Calculated properties

monoclinic Cu₂AgC₃N₃S₃ in Cm, #8 by DFT (LDA) (remark: doubtful: it includes the strain energy of another functional's geometry) → energy of mixing from CuCNS and AgCNS in the R3m structure 2.637 meV/atom